Simulation summary

We ran PBE0-D3(BJ)//ωB97M-V on the gas-phase reaction TiH4 + H2S → TiH3(SH) + H2 (remark: not checked against measurements; the reactants first form a complex; a lower saddle may have been missed; the barrier from the reactants' complex may be much higher) and found that its one-step enthalpic barrier at 298 K, measured from the isolated reactants is -45.8 kJ mol⁻¹.

We ran r²SCAN-D4//PBE0-D3(BJ) on the gas-phase reaction Ge(OiPr)2 → Ge(OH)(OiPr) + propene (remark: not checked against measurements) and found that its enthalpy of activation at 298 K (one step) is 230.6 kJ mol⁻¹.

When the gas-phase reaction Ti(OEt)4 + H2S → Ti(OEt)3(SH) + EtOH is calculated with CCSD(T)//PBE0-D3(BJ) (remark: not checked against measurements; the saddle lies below the separated products; the barrier from the reactants' complex may be much higher), the one-step enthalpic barrier at 298 K, measured from the isolated reactants is 23.4 kJ mol⁻¹.

We ran CCSD(T)//PBE0-D3(BJ) on the gas-phase reaction WOCl4 + SiH4 → W(O)HCl3 + SiH3Cl (remark: not checked against measurements) and found that its one-step enthalpic barrier at 298 K, measured from the isolated reactants is 79.7 kJ mol⁻¹.

We ran r²SCAN-D4//PBE0-D3(BJ) on the gas-phase reaction MoO2I2 + SiH4 → MoO2HI + SiH3I (remark: not checked against measurements) and found that its one-step enthalpic barrier at 298 K, measured from the isolated reactants is 110.5 kJ mol⁻¹.

When MoO₂F₂ + HCl → MoO(OH)ClF₂ (addition, gas phase) is calculated with PBE0-D3(BJ)//ωB97X-D3(BJ) (remark: not checked against measurements; part of the path wasn't followed, so the barrier may be higher), the activation enthalpy ΔH‡ at 298 K for the singlet pathway from isolated reactants is 42.8 kJ mol⁻¹.

We ran PBE0-D3(BJ)//ωB97X-D3(BJ) on the homogeneous gas-phase ligand metathesis Al(CH₃)₂Cl + SiH₃N(CH₃)₂ → Al(N(CH₃)₂)(CH₃)Cl + SiH₃CH₃ (remark: not checked against measurements) and found that its activation enthalpy ΔH‡ at 298 K for the singlet pathway from isolated reactants is -5.2 kJ mol⁻¹.

When the gas-phase reaction Zr(CH3O)(MeCp)2(CH3) → Zr(cyclo[C(CH2)CHCHCHCH])(MeCp)(CH3) + CH3OH is calculated with PBE0-D3(BJ) (remark: the same calculation in ωB97M-V missed its lab check on main-group barriers; the saddle lies below the separated products), the activation enthalpy at 298 K (one step) is 177.0 kJ mol⁻¹ and the activation entropy at 298 K and 1 bar (one step) is -26 J/(mol K).

When the gas-phase reaction Al(CH3CH(CH2)CH3)2(MeCp) → AlH(CH3CH(CH2)CH3)(MeCp) + CH3C(CH2)CH3 is calculated with r²SCAN-D4//PBE0-D3(BJ) (remark: the same calculation in ωB97M-V missed its lab check on main-group barriers), the activation enthalpy at 298 K (one step) is 117.2 kJ mol⁻¹.

When the gas-phase reaction W(NMe2)5 → WH(NMe2)4 + MeN=CH2 is calculated with PBE0-D3(BJ) (remark: not checked against measurements), the enthalpy of activation at 298 K (one step) is 135.8 kJ mol⁻¹ and the entropy of activation at 298 K and 1 bar (one step) is 3 J/(mol K).

We ran PBE0-D3(BJ)//ωB97X-D3(BJ) on the homogeneous gas-phase protolytic reaction between AlF₃ and HCl producing AlClF₂ and HF (remark: the same calculation in ωB97M-V missed its lab check on activation energies; the saddle lies below the separated products) and found that its activation enthalpy ΔH‡ at 298 K for the singlet pathway from isolated reactants is -34.3 kJ mol⁻¹.

We ran PW6B95-D3(BJ)//ωB97X-D3(BJ) on the homogeneous gas-phase protolytic reaction between MoOCl₄ and H₂O₂ producing MoO(OOH)Cl₃ and HCl (remark: the same calculation in ωB97M-V missed its lab check on activation energies) and found that its activation enthalpy ΔH‡ at 298 K for the singlet pathway from isolated reactants is 24.8 kJ mol⁻¹.

When the gas-phase reaction P(OMe)3 + NH3 → P(NH2)(OMe)2 + MeOH is calculated with r²SCAN-D4//PBE0-D3(BJ) (remark: not checked against measurements; the barrier from the reactants' complex may be much higher), the one-step enthalpic barrier at 298 K, measured from the isolated reactants is 176.1 kJ mol⁻¹.

When the gas-phase reaction AsH2Ph → AsH + C6H6 is calculated with r²SCAN-D4//PBE0-D3(BJ) (remark: not checked against measurements; the program warned about an electronic state; the products need a change of spin), the enthalpy of activation at 298 K (one step) is 181.3 kJ mol⁻¹.

We ran r²SCAN-D4//PBE0-D3(BJ) on the gas-phase reaction AlH2(SiMe3) → AlH + SiHMe3 (remark: not checked against measurements) and found that its enthalpy of activation at 298 K (one step) is 147.3 kJ mol⁻¹.

We ran PBE0-D3(BJ) on the gas-phase reaction Mg(OiPr)2 → MgH(OiPr) + Me2CO (remark: not checked against measurements; the saddle lies below the separated products) and found that its enthalpy of activation at 298 K (one step) is 112.2 kJ mol⁻¹ and its entropy of activation at 298 K and 1 bar (one step) is 1 J/(mol K).